Simulation summary

compound & symmetry & system & functional & remark & result \\
\hline
monoclinic ordered Mg0.5Zn0.5O & Cm, No. 8 & Ni incorporated on the Zn sublattice (NiZn) (site 1 of 4), 25% Ni doping & DFT-PBEsol & - & net spin moment of the cell 2 μB; largest spin moment on one atom 1.515 μB \\
willemite-II silicon nitride & I-43d, No. 220 & O incorporated on the N sublattice (ON), 6.25% O doping & hybrid DFT (HSE06) & doubtful & net spin moment of the cell 0.000 μB; largest spin moment on one atom 0.000 μB \\
cubic ordered Ba0.75Sr0.25O & Pm-3m, No. 221 & - & DFT-PBE & - & lattice constant a 5.509 Å \\
(100) tetragonal GdCuAl3 surface & I4mm, No. 107 & 8.3 Å slab & DFT-PBEsol & - & mean distance to the nearest neighbour 2.546 Å; distance between the film's outermost nuclei 6.608 Å; shortest distance between two atoms 2.321 Å \\